First-principles data

compound, symmetry, case, theory, computed minimum direct band gap [eV]
InMg2SbO6, R3, "under uniaxial strain of +2% in the [0001] direction, other dimensions fixed", DFT (LDA), 2.356